Formula  Symmetry  Case  Method  Remark  Highest-frequency Γ mode without LO–TO splitting [cm⁻¹]
La2Ni4ZnAl3  P-4m2  -  MACE-MPA-0 (machine-learned potential)  without LO-TO splitting  287
Ba2NbIrO6  Fm-3m  -  SevenNet-l3i5 (machine-learned potential)  without LO-TO splitting  694
Pt2NiGe3  R3m  -  PET-OMat-S (machine-learned potential)  without LO-TO splitting  230
LiAgIn2Se4  I-4  -  MACE-MPA-0 (machine-learned potential)  without LO-TO splitting  309
La3YSc2O9  P3m1  -  MACE-MPA-0 (machine-learned potential)  without LO-TO splitting  629
Na2CdGeO4  I-4  -  GGA-PBEsol  without LO-TO splitting  711
Li6UO6  R-3m  +1% uniaxial strain along [1-100]  r²SCAN  without LO-TO splitting  718
CSe2  P4_2/mnm  at 2 GPa  PET-MAD-S 1.6+D3(BJ) (machine-learned potential)  without LO-TO splitting  1306